Simulation summary

| Formula | Functional | Remark | Result |
|---|---|---|---|
| crystalline Zr3AlN4 electrode on amorphous ZrO2, with 4.5 O/nm² at the interface | r²SCAN with HSE06 band edges | a learned potential made the glass; doubtful | hole injection barrier 4.05 eV |
| amorphous Si0.7Zn0.3O1.7 on 4H-SiC | r²SCAN with hybrid band edges | a learned potential made the glass | valence-edge offset (barrier for holes) 3.063 eV |
| Pb3Y electrode on amorphous SiO2 | r²SCAN with HSE06 band edges | a learned potential made the glass; doubtful | hole injection barrier 5.095 eV |
| amorphous AlScO3 on GaN | r²SCAN with hybrid band edges | a learned potential made the glass | valence-edge offset (barrier for holes) 1.25 eV |
| largely disordered Sr3Cd electrode on amorphous Al2O3 | r²SCAN with HSE06 band edges | a learned potential made the glass; doubtful | hole injection barrier 5.407 eV |
| Mo3In electrode on amorphous Al2O3 | r²SCAN with HSE06 band edges | a learned potential made the glass; doubtful | hole injection barrier 4.299 eV |
| crystalline Mo3TiN4 electrode on amorphous Al2O3, with 2 O/nm² at the interface | r²SCAN with HSE06 band edges | a learned potential made the glass; doubtful | hole injection barrier 3.875 eV |
| crystalline Ta3W electrode on amorphous Al2O3 | r²SCAN with HSE06 band edges | a learned potential made the glass; doubtful | hole injection barrier 4.179 eV |
| crystalline Re3Hf electrode on amorphous ZrO2 | r²SCAN with HSE06 band edges | a learned potential made the glass; doubtful | hole injection barrier 3.954 eV |
| amorphous Hf0.7Dy0.3O1.85 on 4H-SiC | r²SCAN with hybrid band edges | a learned potential made the glass; 4f levels left out | valence-edge offset (barrier for holes) 2.208 eV |
| amorphous Si0.7Zr0.3O2 on GaN | r²SCAN with hybrid band edges | a learned potential made the glass | valence-edge offset (barrier for holes) 1.869 eV |
| PtTl on amorphous Al2O3 | r²SCAN with HSE06 band edges | a learned potential made the glass; doubtful | hole injection barrier 4.145 eV |